First-principles data

Compound & Case & Functional & Remark & Result \\
\hline
AlN:Mg,Ti (8.33 and 8.33 cat%, respectively), layered hexagonal structure with the layers fixed flat & on a wurtzite-phase (0001) template at +1% epitaxial strain, single quasirandom Al$_{40}$Mg$_4$Ti$_4$N$_{48}$ supercell & r2SCAN+rVV10 & the same calculation in HSE06 missed its lab check & calculated band gap (counting any defect levels) 1.32 eV \\
Al-doped zinc-blende Zn$_{0.67}$Mg$_{0.33}$O (8.33% of cation sites) with 4.17% compensating cation vacancies & fully relaxed, single Zn$_{26}$Mg$_{16}$Al$_4$O$_{48}$ SQS & HSE06 on r2SCAN+rVV10 geometries & this method missed its lab check & calculated band gap (counting any defect levels) 2.95 eV \\
polar o-phase (Pca21) ZrO$_2$ containing uncompensated O vacancies at a site concentration of 3.12% & (001) film, biaxial strain of -2%, Zr$_{32}$O$_{62}$ cell, homogeneous reversal via Pbcm in which oxygen passes through the cation planes & HSE06 on r2SCAN+rVV10 geometries & - & calculated band gap (at the transition state) 2.52 eV \\
wurtzite AlN with Ca on 16.7% of the cation sites and Sn on 16.7% of the cation sites & stress-free, one quasi-random Al32Ca8Sn8N48 cell, uniform polarization reversal through the layered hexagonal structure & HSE06 on r2SCAN+rVV10 geometries & - & calculated band gap (at the transition state) 2.08 eV \\
(Hf, C)-codoped zb-Al$_{0.75}$Sc$_{0.25}$N (Hf on 4.17% of cation sites, C on 4.17% of anion sites) & fully relaxed, single Al$_{34}$Sc$_{12}$Hf$_2$C$_2$N$_{46}$ SQS & r²SCAN & the same calculation in HSE06 missed its lab check & calculated band gap (counting any defect levels) 2.63 eV \\
a (001) superlattice of anatase TiO2 and HfO2 & 2 and 1 cation planes in turn, stress-free, space group C2/c & PBEsol & not checked against measurements & calculated band gap 2.39 eV \\
polar orthorhombic (Pca21) ZrO2 with Y on 3.12% of the cation sites and Cl on 1.56% of the anion sites & stress-free, one quasi-random Zr31YO63Cl cell & HSE06 & not checked against measurements & calculated band gap (counting any defect levels) 5.40 eV \\
wurtzite Zn$_{0.67}$Mg$_{0.33}$O:Si with 4.17% cation-site substitution and 4.17% of cation sites vacant for charge compensation & fully relaxed, single Zn$_{28}$Mg$_{16}$Si$_2$O$_{48}$ SQS & r²SCAN & the same calculation in HSE06 missed its lab check & calculated band gap (counting any defect levels) 1.76 eV \\
HfO$_2$ (monoclinic, P21/c) with anion-site fractions of 3.12% N and 3.12% F & no applied stress or strain, modeled with a Hf$_{32}$O$_{60}$N$_2$F$_2$ cell & HSE06 on r2SCAN+rVV10 geometries & not checked against measurements & calculated band gap (counting any defect levels) 5.36 eV \\
antipolar orthorhombic (Pbca) ZrO2 with Ce on 12.5% of the cation sites & clamped to the polar phase's (001) plane at +2% biaxial strain, in its own lowest orientation, one quasi-random Zr28Ce4O64 cell & HSE06 on r2SCAN+rVV10 geometries & not checked against measurements & calculated band gap (counting any defect levels) 3.86 eV \\
AlN:Be,Ti (4.17 and 4.17 cat%, respectively), layered hexagonal structure with the layers fixed flat & fully relaxed, single Al$_{44}$Be$_2$Ti$_2$N$_{48}$ SQS & PBEsol & the same calculation in HSE06 missed its lab check & calculated band gap (counting any defect levels) 1.76 eV \\
cerium-doped Hf$_{0.5}$Zr$_{0.5}$O$_2$, antipolar orthorhombic phase (Pbca), dopant concentration 12.5% of cation sites & ε$_{xx}$ = ε$_{yy}$ = -2% referred to the polar phase's (001) plane, this phase's own lowest-energy orientation, one SQS realization, Hf$_{14}$Zr$_{14}$Ce$_4$O$_{64}$ & r2SCAN+rVV10 & not checked against measurements & calculated band gap (counting any defect levels) 2.43 eV \\
vacancy-compensated Ca-doped zinc-blende GaN (18.8% of cation sites substituted, 6.25% of N sites vacant) & fully relaxed, single Ga$_{39}$Ca$_9$N$_{45}$ SQS & HSE06 on r2SCAN+rVV10 geometries & this method missed its lab check & calculated band gap (counting any defect levels) 1.73 eV \\
Pca2₁ HfO$_2$ with 6.25% Sc on cation sites, compensated by vacancies on 1.56% of O sites & (001)-oriented film at 0% biaxial strain, single Hf$_{30}$Sc$_2$O$_{63}$ special quasirandom structure, lowest unconstrained polarization-switching path found for 32 formula units & HSE06 on r2SCAN+rVV10 geometries & - & calculated band gap (at the transition state) 5.30 eV \\
heterobilayer of SnSSe over SnS$_2$, stacked AbC BaC, with atomic planes Se, Sn, S from the bottom up in the upper layer & bottom-up stacking notation, uppercase anions, strained into a commensurate 1×1 cell & r2SCAN+rVV10 & not checked against measurements & calculated band gap 1.02 eV \\
anatase TiO$_2$ supercell of 16 formula units with 1 In substituting for Ti and 1 F for O & lowest-energy config. found, stress = 0, s.g. Pmm2 & DD-PBE0 on r2SCAN+rVV10 geometries & not checked against measurements & calculated band gap 3.60 eV \\
rutile TiO$_2$ supercell of 8 formula units with 1 Ti replaced by Zn and another 1 Zn added interstitially & most stable of the configurations tested, unstressed, P1 space group & HSE06 on r2SCAN+rVV10 geometries & not checked against measurements; functionals give different forms of the rutile cell & calculated band gap 3.65 eV \\
monolayer PtSe2 on a polar monolayer of α-In2Se3-type In2Te3 & 2×2 on √3×√3 cells, rotated by 30°, the polar layer strained to fit, the polar layer's dipole away from PtSe2, which lies on its sixfold side & rev-vdW-DF2 with spin-orbit coupling & not checked against measurements & calculated band gap 0.38 eV \\
6-layer MoS$_2$ slab with layer registry AbA BcB CaC AbA CaC AbA, anions in capitals & stacking written from the bottom layer up, anion sites capitalized & HSE06 on r2SCAN+rVV10 geometries & not checked against measurements & calculated band gap 1.41 eV \\
wurtzite GaN with Mg on 8.33% of the cation sites and Si on 8.33% of the cation sites & (0001) film at +2% biaxial strain, one quasi-random Ga40Mg4Si4N48 cell, lowest unconstrained path found for polarization reversal in 48 formula units & HSE06 on r2SCAN+rVV10 geometries & - & calculated band gap (at the transition state) 2.89 eV \\
bilayer of BiTeI (Te-Bi-I from the bottom) in AbC BaC stacking & stacking written from the bottom layer up, anion sites capitalized & rev-vdW-DF2 & not checked against measurements & calculated band gap 1.18 eV \\
polar orthorhombic (Pca21) HfO2 with Gd on 6.25% of the cation sites and compensating vacancies on 1.56% of the O sites & (001) film at 0% biaxial strain, one quasi-random Hf30Gd2O63 cell, lowest unconstrained path found for polarization reversal in 32 formula units & HSE06 on r2SCAN+rVV10 geometries & 4f levels left out & calculated band gap (at the transition state) 5.25 eV \\
scandium- and phosphorus-doped TiO$_2$ anatase (1 Sc and 1 P in place of titanium in 16 formula units) & most stable of the configurations tested, unstressed, P1 space group & r2SCAN+rVV10 & not checked against measurements & calculated band gap 2.52 eV \\
In-substituted wurtzite GaN (8.33% cation-site substitution) & ε = +1% (biaxial), (0001) film, Ga$_{44}$In$_4$N$_{48}$ SQS supercell, collective wurtzite-to-wurtzite inversion via the layered-hexagonal geometry & HSE06 on r2SCAN+rVV10 geometries & - & calculated band gap (at the transition state) 2.88 eV \\
Pca2₁ ZrO$_2$ with 6.25% Nd on cation sites, compensated by vacancies on 1.56% of O sites & ε$_{xx}$ = ε$_{yy}$ = +2% referred to the polar phase's (111) plane, this phase's own lowest-energy orientation, one SQS realization, Zr$_{30}$Nd$_2$O$_{63}$ & PBEsol & not checked against measurements; 4f levels left out & calculated band gap (counting any defect levels) 3.39 eV \\
ZnO:Li,B (8.33 and 8.33 cat%, respectively), layered hexagonal structure with the layers fixed flat & fully relaxed, single Zn$_{40}$Li$_4$B$_4$O$_{48}$ SQS & r2SCAN+rVV10 & the same calculation in HSE06 missed its lab check & calculated band gap (counting any defect levels) 1.30 eV \\
polar orthorhombic (Pca21) Hf0.5Zr0.5O2 with K on 6.25% of the cation sites and compensating vacancies on 4.69% of the O sites & stress-free, one quasi-random Hf15Zr15K2O61 cell & r2SCAN+rVV10 & not checked against measurements; a more distorted form of the stress-free polar phase is lower & calculated band gap (counting any defect levels) 3.89 eV \\
vanadium- and lithium-doped TiO$_2$ anatase (3 V and 1 Li in place of titanium in 16 formula units) & most stable of the configurations tested, unstressed, P1 space group & HSE06 on r2SCAN+rVV10 geometries & not checked against measurements & calculated band gap 3.33 eV \\
zinc blende BeO with Zn on 4.17% of the cation sites & stress-free, one quasi-random Be46Zn2O48 cell & r2SCAN+rVV10 & the same calculation in HSE06 missed its lab check & calculated band gap (counting any defect levels) 7.25 eV \\
monoclinic (P21/c) Hf0.5Zr0.5O2 with S on 1.56% of the anion sites & stress-free, one quasi-random Hf16Zr16O63S cell & HSE06 on r2SCAN+rVV10 geometries & not checked against measurements & calculated band gap (counting any defect levels) 4.52 eV \\
layered hexagonal (held flat) AlN with Mg on 16.7% of the cation sites and Si on 16.7% of the cation sites & clamped to the wurtzite phase's (0001) plane at +3% biaxial strain, one quasi-random Al32Mg8Si8N48 cell & r2SCAN+rVV10 & the same calculation in HSE06 missed its lab check & calculated band gap (counting any defect levels) 3.49 eV \\
Sr/Hf co-doped zinc-blende AlN (16.7% Sr and 16.7% Hf, as fractions of cation sites) & fully relaxed, single Al$_{32}$Sr$_8$Hf$_8$N$_{48}$ SQS & r2SCAN+rVV10 & the same calculation in HSE06 missed its lab check & calculated band gap (counting any defect levels) 2.17 eV \\